{"compound": "a free-standing (11-20) film of 10 cation layers cut from wurtzite (P63mc) ZnO", "system": "with 3 HF taken up on each face per 29 Å² cell", "method": "r²SCAN+rVV10", "remark": "not checked against measurements", "surface stress along the cell's 5.20 Å edge (positive if tensile) [N/m]": 0.54, "surface stress perpendicular to the cell's 5.20 Å edge (positive if tensile) [N/m]": -0.27, "magnitude of the shear surface stress along the cell's 5.20 Å edge [N/m]": 0.28}
{"compound": "freestanding ZrO₂ membrane with (100) faces and 8 cation layers, derived from the tetragonal P42/nmc polymorph", "system": "indexed on a 3.6 × 3.6 × 5.2 Å cell, with 2 × (O replaced by 2 F) on each face per 37 Å² cell", "method": "r²SCAN+rVV10", "remark": "not checked against measurements", "surface stress along the cell's 5.20 Å edge (positive if tensile) [N/m]": -0.41, "surface stress perpendicular to the cell's 5.20 Å edge (positive if tensile) [N/m]": 0.38, "magnitude of the shear surface stress along the cell's 5.20 Å edge [N/m]": 0.01}